Computed values

We ran PBEsol+DMFT on neutral Mn on the Pt site (site 1 of 4) in Sc2MnPt9 (space group P4/mmm, No. 123) (24-atom cell) and found that its largest paramagnetic-state d-shell local moment at long times is 3.988 μ_B and its highest instantaneous on-site magnetic moment of the d electrons is 4.084 μ_B. We ran PBEsol+DMFT on ordered CoAl0.75Ga1.25 (space group P-43m, No. 215) and found that its largest paramagnetic-state d-shell local moment at long times is 0.142 μ_B, its highest instantaneous on-site magnetic moment of the d electrons is 1.333 μ_B and its m*/m_band is 1.294. When the RhSn2(101) surface (space group I4/mcm, No. 140) (4.2 Å film) is calculated with PBEsol+DMFT, the largest paramagnetic-state d-shell local moment at long times is 0.083 μ_B, the highest instantaneous on-site magnetic moment of the d electrons is 1.145 μ_B and the m*/m_band is 1.088. When Nb3W2Mo (space group P4/mmm, No. 123) is calculated with PBEsol+DMFT, the largest paramagnetic-state d-shell local moment at long times is 0.079 μ_B, the highest instantaneous on-site magnetic moment of the d electrons is 1.750 μ_B and the m*/m_band is 1.053. We ran PBEsol+DMFT on IrCo4 (space group I4/mmm, No. 139) and found that its largest paramagnetic-state d-shell local moment at long times is 0.856 μ_B, its highest instantaneous on-site magnetic moment of the d electrons is 1.633 μ_B and its m*/m_band is 2.152. We ran PBEsol+DMFT on substitutional W on the Si site in Heusler Co2FeSi (1 in 8) and found that its largest paramagnetic-state d-shell local moment at long times is 2.414 μ_B and its highest instantaneous on-site magnetic moment of the d electrons is 2.645 μ_B. We ran PBEsol+DMFT on a neutral O interstitial in Ti3VO8 (space group Immm, No. 71) (36-atom cell) and found that its largest paramagnetic-state d-shell local moment at long times is 0.931 μ_B and its highest instantaneous on-site magnetic moment of the d electrons is 1.609 μ_B. When substitutional Ni on the Li site in cation-ordered rock-salt Li3NbO4 (1 in 12) is calculated with PBEsol+DMFT, the largest paramagnetic-state d-shell local moment at long times is 0.961 μ_B and the highest instantaneous on-site magnetic moment of the d electrons is 1.030 μ_B. We ran PBEsol+DMFT on MoSi7C8 (space group P3m1) and found that its largest paramagnetic-state d-shell local moment at long times is 0.148 μ_B and its highest instantaneous on-site magnetic moment of the d electrons is 1.743 μ_B. We ran PBEsol+DMFT on substitutional Ir on the Co site in Zr5CoSb3 (space group P63/mcm, No. 193) (1 in 4) and found that its largest paramagnetic-state d-shell local moment at long times is 0.297 μ_B and its highest instantaneous on-site magnetic moment of the d electrons is 1.481 μ_B. We ran PBEsol+DMFT on a (010) film of MnB4 (about 11 Å thick, with Ga for the outermost B) and found that its largest paramagnetic-state d-shell local moment at long times is 0.437 μ_B, its highest instantaneous on-site magnetic moment of the d electrons is 1.861 μ_B and its m*/m_band is 1.484. When substitutional Sr on the K site in perovskite KVF3 (1 in 8) is calculated with PBEsol+DMFT (remark: not the ground state; doubtful: the result may have an error that comes from the set-up or the analysis), the largest paramagnetic-state d-shell local moment at long times is 2.980 μ_B and the highest instantaneous on-site magnetic moment of the d electrons is 3.000 μ_B. When substitutional Cu on the Si site (site 5 of 5) in SiC (space group P3m1, No. 156) (1 in 35) is calculated with PBEsol+DMFT, the largest paramagnetic-state d-shell local moment at long times is 0.033 μ_B and the highest instantaneous on-site magnetic moment of the d electrons is 0.413 μ_B. We ran PBEsol+DMFT on Mn substituting for W in WAl3 (space group Pmm2) (1 in 8) and found that its largest paramagnetic-state d-shell local moment at long times is 2.417 μ_B and its highest instantaneous on-site magnetic moment of the d electrons is 2.845 μ_B. We ran PBEsol+DMFT on Mn3Si2Te6 (space group P-31c, No. 163) (remark: not the ground state) and found that its largest paramagnetic-state d-shell local moment at long times is 4.801 μ_B and its highest instantaneous on-site magnetic moment of the d electrons is 4.822 μ_B. We ran PBEsol+DMFT on HfCo2P2 (space group P-3m1, No. 164) and found that its largest paramagnetic-state d-shell local moment at long times is 0.136 μ_B and its highest instantaneous on-site magnetic moment of the d electrons is 1.379 μ_B. When Fe9Al2Ga (space group P-3m1, No. 164) is calculated with PBEsol+DMFT, the largest paramagnetic-state d-shell local moment at long times is 1.731 μ_B and the highest instantaneous on-site magnetic moment of the d electrons is 2.297 μ_B. We ran PBEsol+DMFT on Fe11Co (space group P-6m2, No. 187) and found that its largest paramagnetic-state d-shell local moment at long times is 0.458 μ_B and its highest instantaneous on-site magnetic moment of the d electrons is 1.886 μ_B. When Ni substituting for Ga in β-GaSe (space group P63/mmc) (1 in 16) is calculated with PBEsol+DMFT, the largest paramagnetic-state d-shell local moment at long times is 0.614 μ_B and the highest instantaneous on-site magnetic moment of the d electrons is 1.053 μ_B. We ran PBEsol+DMFT on ordered W0.5Mo0.5S2 (space group Cm, No. 8) and found that its largest paramagnetic-state d-shell local moment at long times is 0.000 μ_B and its highest instantaneous on-site magnetic moment of the d electrons is 1.720 μ_B. When CoSn2 (space group I4/mcm) is calculated with PBEsol+DMFT, the largest paramagnetic-state d-shell local moment at long times is 0.180 μ_B and the highest instantaneous on-site magnetic moment of the d electrons is 1.392 μ_B. When substitutional Cu on the Co site in Ru5Co (space group P-3m1, No. 164) (25% Cu) is calculated with PBEsol+DMFT, the largest paramagnetic-state d-shell local moment at long times is 0.628 μ_B and the highest instantaneous on-site magnetic moment of the d electrons is 1.641 μ_B. When substitutional Ru on the Ga site in 2H-GaS (1 in 16) is calculated with PBEsol+DMFT, the largest paramagnetic-state d-shell local moment at long times is 0.370 μ_B and the highest instantaneous on-site magnetic moment of the d electrons is 1.498 μ_B. We ran PBEsol+DMFT on substitutional Zr on the Cr site in C11b Cr2Al (1 in 18) and found that its largest paramagnetic-state d-shell local moment at long times is 0.302 μ_B and its highest instantaneous on-site magnetic moment of the d electrons is 2.007 μ_B.